Calculated properties

Task: estimate the GGA-PBEsol result for B2 TiCu.
Answer: density of states within about 0.2 eV of the Fermi energy 0.897 states/eV per atom, mean carrier speed at the Fermi energy 2.848 10⁵ m/s, spin polarization ratio near the Fermi energy 0.69 %, maximum local spin moment 0.580 μ_B and energy per atom referenced to the P-6m2 structure -147.8 meV atom⁻¹

Task: estimate the GGA-PBE result for NaSrTa2O6 (Cmmm) (+2% biaxial strain in the (001) plane).
Answer: density of states within about 0.2 eV of the Fermi energy 0.171 states/eV per atom